Within r²SCAN+rVV10, Ag2Hg3Se4 (silver mercury selenide) [P-43m, cubic] is found to have a magnetic moment of 0.00 μB per atom. Within r2SCAN meta-GGA, CoPd2TlH (cobalt palladium thallium hydride) [Pmmm, orthorhombic] is found to have a magnetic moment of 0.00 μB per atom. Within r²SCAN+U, BaLa2MnO6 (barium lanthanum manganese oxide) [Cmc2_1, orthorhombic] is found to have a magnetic moment of 0.00 μB per atom. Within r²SCAN+rVV10, rock-salt aluminium phosphide [Fm-3m, cubic] is found to have a magnetic moment of 0.00 μB per atom.